Calculated properties

cubic perovskite SrTaO<sub>3</sub> was studied in r2SCAN meta-GGA, where its enthalpy of formation equals -3.12 eV per atom.
Within r2SCAN meta-GGA, LuGe<sub>2</sub> [No. 63] is found to have an unscreened Drude plasma energy of 5.78 eV, a lowest principal unscreened plasma frequency of 3.95 eV, a lowest plasmon energy of 16.43 eV, a plasmonic quality factor −ε<sub>1</sub>/ε<sub>2</sub> at 633 nm of 0.41, an absorptance averaged over the solar spectrum in the opaque limit of 37 % and a VLT (10 nm film) of 31 %.
Ba2HoInS5 [Cmc21] was studied in r2SCAN+rVV10 shifted to the HSE06 gap, where its static index of refraction (electronic only) equals 2.31, its electronic contribution to the dielectric constant equals 5.35, its 589 nm refractive index equals 2.43, its long-wavelength Δn equals 0.041, its optical anisotropy Δn (589 nm) equals 0.052 and its direct absorption edge (α = 1 μm⁻¹) equals 2.84 eV.
Within r2SCAN+rVV10, C<sub>5</sub>H<sub>11</sub>N<sub>13</sub>O<sub>7</sub> [No. 2] is found to have a m<sub>h</sub> at 12° to [001] of 4.9 m0, a m<sub>h</sub>* (12° from a*) of 17 m0 and a hole mass 2° off the (010) normal of 44 m0.
Within r2SCAN meta-GGA, Zr<sub>6</sub>ON<sub>2</sub> [No. 58] is found to have an ε′(633 nm) of 2.3 and a dielectric loss factor ε″ at 633 nm wavelength of 16.
Within r2SCAN meta-GGA, Mg4PtAu [R-3m] is found to have a ⟨V<sub>Bader</sub>⟩(Mg) of 7.4 Å^3, a ⟨V<sub>Bader</sub>⟩(Pt) of 48.8 Å^3 and a ⟨V<sub>Bader</sub>⟩(Au) of 47.6 Å^3.
Within r2SCAN+rVV10, Y6P2Te3Se [C2/m] is found to have an unscreened Drude plasma energy of 2.76 eV, a lowest principal unscreened plasma frequency of 1.98 eV, a lowest plasmon energy of 16.34 eV, an absorptance averaged over the solar spectrum in the opaque limit of 57 %, a VLT (10 nm film) of 58 % and a width of the hyperbolic frequency range of 0.65 eV.
Ni<sub>3</sub>PdAl<sub>4</sub> [No. 123] was studied in r2SCAN meta-GGA, where its density of states at the Fermi level equals 0.37 per eV per atom.
ordered MgHf<sub>0.5</sub>Zr<sub>0.5</sub> [No. 11] was studied in r2SCAN meta-GGA, where its unsigned quadrupole coupling constant (QCC) of Zr equals 28.9 MHz and its highest-frequency Zr NQR line equals 8.47 MHz.
Within HSE06 hybrid DFT, Sr2RuSbO6 [P2_1/c, no. 14] is found to have a computed band gap of 1.96 eV.
Within r2SCAN meta-GGA, MgPt<sub>12</sub>In<sub>3</sub> [No. 123] is found to have a Pt 5d orbital occupancy per atom of 9.0, a platinum 5d band centre (filled states only, Fermi level at zero) of -3.16 eV, an In 5s orbital occupancy per atom of 1.2, an indium 5s band centre (filled states only, Fermi level at zero) of -6.35 eV, an In 5p orbital occupancy per atom of 2.1 and an indium 5p band centre (filled states only, Fermi level at zero) of -4.74 eV.
La<sub>3</sub>Ni<sub>2</sub>Sn<sub>7</sub> [No. 65] was studied in r2SCAN meta-GGA, where its colour parameter L* equals 79, its redness (a*) equals 0.00, its CIELAB b* (+ yellow, − blue) equals 1 and its colour coordinate C* (CIELAB) equals 1.
Within r2SCAN meta-GGA, CuAu6Zn8 [R-3] is found to have a density of states at the Fermi level of 0.30 per eV per atom.
Within r2SCAN meta-GGA, ordered LaGa<sub>0.5</sub>Al<sub>1.5</sub> [No. 69] is found to have a Bader partial charge averaged over La sites of 1.41 e, a Bader partial charge averaged over Ga sites of -1.95 e and a Bader partial charge averaged over Al sites of -0.29 e.
LaScPt<sub>2</sub>Zn<sub>2</sub> [No. 164] was studied in r2SCAN meta-GGA, where its La 5d partial density of states at the Fermi level per eV per La atom equals 1.15, its La 4f partial density of states at the Fermi level per eV per La atom equals 0.16, its Sc 3d partial density of states at the Fermi level per eV per Sc atom equals 1.51, its Pt 5d partial density of states at the Fermi level per eV per Pt atom equals 0.20 and its Zn 3d partial density of states at the Fermi level per eV per Zn atom equals 0.010.
Ca<sub>2</sub>Zn<sub>3</sub>Sn<sub>6</sub> [No. 63] was studied in r2SCAN meta-GGA, where its stiffness coefficient c<sub>11</sub> equals 108 GPa, its stiffness coefficient c<sub>12</sub> equals 33.9 GPa, its stiffness coefficient c<sub>13</sub> equals 21.7 GPa, its stiffness coefficient c<sub>22</sub> equals 72.5 GPa, its stiffness coefficient c<sub>23</sub> equals 36.2 GPa and its stiffness coefficient c<sub>33</sub> equals 100 GPa.